r2SCAN run on LuCaRbF6 (P-6) finished: V/N = 14 A^3/atom
rMS-RPBEl run on ZnSr2O3 (P-3m1) finished: V/N = 15 A^3/atom
optPBE-vdW run on Ag2S3 (R-3m) finished: V/N = 19 A^3/atom
GFN1-xTB (tight binding) run on CGe13Si2 (P3m1), +1% biaxial strain in the (0001) plane finished: V/N = 23 A^3/atom
rev-vdW-DF2 run on SnCl2O3S2 (P3121) finished: V/N = 20 A^3/atom
r2SCAN run on TaGe (P63/mmc) finished: V/N = 17 A^3/atom
PET-MAD-S 1.6 (machine-learned potential) run on Ga2ZnY3 (P4/mmm) finished: V/N = 23 A^3/atom
PBEsol run on AuSrAs (P-6m2), under biaxial strain of +0.8% in the (0001) plane finished: V/N = 24 A^3/atom
GFN1-xTB (tight binding) run on Ga4InPAs4 (R3m) finished: V/N = 24 A^3/atom
HISS run on YGaSnSi (P4/mmm), +2% biaxial strain in the (110) plane finished: V/N = 22 A^3/atom
WC run on AlAg6Mg (P4/mmm) finished: V/N = 17 A^3/atom
r2SCAN run on GaHg2CuSe3S (P1) finished: V/N = 25 A^3/atom
LDA run on HgPb3STe3 (R3m) finished: V/N = 29 A^3/atom
r2SCAN+D3(BJ) run on lutetium dodecaboride (Fm-3m) finished: V/N = 8 A^3/atom
GFN1-xTB (tight binding) run on In2PAs (P-4m2) finished: V/N = 27 A^3/atom
r2SCAN run on CuPd2Ir3 (P-3m1), external pressure of 3 GPa finished: V/N = 14 A^3/atom